compound; symmetry; theory; result
Fe2Hf3Ta2O13; C2/m; PBE; "density 7.36 g/cm³; energy above competing phases 125 meV/atom; cohesive energy 6.94 eV/atom"
Cs₂NaNiF₆; C2/m; r2SCAN+U; "density 4.62 g/cm³; energy above competing phases -6 meV/atom"
Sr₂CaF₆; Immm; DD-r2SCANH with spin-orbit coupling; excess of the least direct gap over the band gap by DD-r2SCANH 0.08 eV
CsBa₃SnCl₃; Pm3̄m; HSEsol; "density 4.23 g/cm³; energy above competing phases 64 meV/atom"
Co₂(PO₄)F; C2/m; r2SCAN+U; net magnetic moment 0.00 μB per atom
SbO₂F; Pnma; r2SCAN+rVV10, harmonic; "lowest optical phonon at Γ (negative if imaginary) by r2SCAN 20 cm⁻¹; highest phonon at Γ without the LO shift by r2SCAN 758 cm⁻¹; lowest phonon among the waves that double the cell (negative if imaginary) by r2SCAN 13 cm⁻¹; most imaginary phonon (negative, or 0 if there is none) by r2SCAN 0 cm⁻¹; top of the phonon spectrum by r2SCAN 775 cm⁻¹; mean phonon frequency by r2SCAN 383 cm⁻¹"
LaNiC₂ (lanthanum nickel carbide); Amm2; r2SCAN; "shear modulus 83 GPa; Young's modulus 207 GPa"
LiAgS; F4̄3m; r2SCAN+rVV10; bulk modulus 59 GPa